Compound  Space group  Functional  Linear specific heat coefficient at the r2SCAN level [mJ/(mol K²)]
tetragonal Ta2Mo  I4/mmm  r2SCAN with the coupling to phonons  11.82
rhombohedral Ho2RuZn3  R-3m  r2SCAN with the coupling to phonons  9.88